DFT results

- chromium germanium carbide MAX phase (P6$_3$/mmc, No. 194): DFT (LDA) Cr spin moment 0.00 μB